First-principles data

GGA-PBEsol predicts that Mg4CdZnSe6 (space group P2/m) has a lowest zone-centre optic mode frequency (negative when imaginary) of 46.21 cm^-1. PET-OMat-S (machine-learned potential) gives intermetallic YRuCu (space group Imma) (biaxial ε∥ = -2%, (001) plane) a lowest zone-centre optic mode frequency (negative when imaginary) of 107.7 cm^-1. GGA-PBEsol gives the nickel copper telluride NiCuTe (space group F-43m) (at 15 gigapascals) a lowest zone-centre optic mode frequency (negative when imaginary) of 164.4 cm^-1. GGA-PBEsol predicts that SrAlInSnO6 (space group R3) has a lowest zone-centre optic mode frequency (negative when imaginary) of 129.3 cm^-1, a direction-averaged optical dielectric constant of 4.305, a long-wavelength refractive index n∞ averaged over polarisation directions of 2.075 and a birefringence n∥ − n⊥ relative to the optic axis of -0.017. PET-OMat-S (machine-learned potential) gives V2Al (space group Cmcm) a lowest zone-centre optic mode frequency (negative when imaginary) of 143.8 cm^-1. GGA-PBEsol gives intermetallic Zr3Zn (space group Pm-3m) a lowest zone-centre optic mode frequency (negative when imaginary) of 151.2 cm^-1, an electron-phonon mass enhancement parameter λ of 0.496 and an electronic mean free path at T = 300 K of 3.670 nm. CHGNet 0.3.0 (machine-learned potential) gives MgMn3Se2Te2 (space group P3m1) (at 8 gigapascals) a lowest zone-centre optic mode frequency (negative when imaginary) of -39.71 cm^-1. GGA-PBEsol gives Al3PAs2 (space group Imm2) (biaxial ε∥ = +3%, (001) plane) a lowest zone-centre optic mode frequency (negative when imaginary) of 96.74 cm^-1, a lattice thermal conductivity at 300 K, averaged over x, y and z of 40.79 W/(m K) and a direction-averaged lattice contribution to the thermal conductivity at 300 K with every element isotopically pure of 40.79 W/(m K). GGA-PBEsol predicts that the magnesium zinc telluride MgZn4Te5 (space group I-4m2) has a lowest zone-centre optic mode frequency (negative when imaginary) of 35.59 cm^-1, a direction-averaged optical dielectric constant of 8.248, a lattice thermal conductivity at 300 K, averaged over x, y and z of 11.12 W/(m K), a κL (⊥ c, 300 K) of 12.91 W/(m K), a direction-averaged lattice contribution to the thermal conductivity at 300 K with every element isotopically pure of 11.45 W/(m K) and a long-wavelength refractive index n∞ averaged over polarisation directions of 2.872. PET-OMat-S (machine-learned potential) gives Ba2Li2CoO2Se2 (space group I4/mmm) (remark: doubtful: it relaxed to a cell whose proportions differ from the given one's by over 8%) a lowest zone-centre optic mode frequency (negative when imaginary) of 75.03 cm^-1. PET-OMat-S (machine-learned potential) predicts that the hafnium molybdenum carbide HfMo3C4 (space group Cmmm) has a lowest zone-centre optic mode frequency (negative when imaginary) of -187.3 cm^-1. r²SCAN gives the barium iron bismuth oxide Ba3FeBi2O9 (space group P-3m1) (applied [11-20]–[1-100] shear of +6.75%) a lowest zone-centre optic mode frequency (negative when imaginary) of 62.21 cm^-1. GGA-PBEsol predicts that the lithium mercury bismuth fluoride LiHgBiF6 (space group P3) has a lowest zone-centre optic mode frequency (negative when imaginary) of 57.43 cm^-1, a direction-averaged optical dielectric constant of 3.480, a long-wavelength refractive index n∞ averaged over polarisation directions of 1.865 and a birefringence n∥ − n⊥ relative to the optic axis of 0.046. r²SCAN predicts that intermetallic HfCr5Ga2 (space group P-4m2) has a lowest zone-centre optic mode frequency (negative when imaginary) of 119.8 cm^-1. GGA-PBEsol gives Pt6CdAg3 (space group Pm) (+2.25% biaxial strain in the (010) plane, other dimensions held) a lowest zone-centre optic mode frequency (negative when imaginary) of 31.14 cm^-1. Hartree-Fock gives Al2In3Ga3N8 (space group P3m1) a lowest zone-centre optic mode frequency (negative when imaginary) of 56.12 cm^-1. MACE-MPA-0 (machine-learned potential) predicts that BaIr2Ru (space group R3m) has a lowest zone-centre optic mode frequency (negative when imaginary) of 26.52 cm^-1. r²SCAN gives intermetallic Ti2MoAu (space group Fm-3m) a lowest zone-centre optic mode frequency (negative when imaginary) of 161.0 cm^-1. MACE-MPA-0 (machine-learned potential) gives AgGaSe2O8 (space group C2/m) a lowest zone-centre optic mode frequency (negative when imaginary) of 29.43 cm^-1. MEAM (force field) gives Fe7Al2 (space group P-3m1) (at 9 GPa) a lowest zone-centre optic mode frequency (negative when imaginary) of 113.5 cm^-1. GGA-PBEsol predicts that K2Na2OSe (space group P4mm) (biaxial ε∥ = -1.6%, (100) plane) has a lowest zone-centre optic mode frequency (negative when imaginary) of -44.21 cm^-1, a direction-averaged optical dielectric constant of 3.781 and a long-wavelength refractive index n∞ averaged over polarisation directions of 1.945. MACE-MPA-0 (machine-learned potential) predicts that Ta4VCN4 (space group P3m1) has a lowest zone-centre optic mode frequency (negative when imaginary) of 52.04 cm^-1. GGA-PBEsol predicts that Ag3TiF7 (space group R3m) (+1% uniaxial strain along [11-20]) has a lowest zone-centre optic mode frequency (negative when imaginary) of 44.88 cm^-1, a direction-averaged optical dielectric constant of 3.965 and a long-wavelength refractive index n∞ averaged over polarisation directions of 1.991. MACE-MPA-0 (machine-learned potential) gives ZrRuFeSn (space group F-43m) (+0.8% uniaxial strain along [110]) a lowest zone-centre optic mode frequency (negative when imaginary) of 181.4 cm^-1.